DFT results

r²SCAN+rVV10 run on α-cristobalite SiO₂(101) slab terminated by 4.9 single Si–OH groups per nm² of surface, etch step (*O)3SiF + HCl(g) + NH3(g) → (*O)2SiClF + *OH + NH3(g) (HCl breaking the Si-O back bond, with NH3 as the proton's relay), 1.63 nm² cell (remark: not checked against measurements; a better way to the gas may need less; the product is barely a minimum) finished: E_des of the gaseous product = 0.62 eV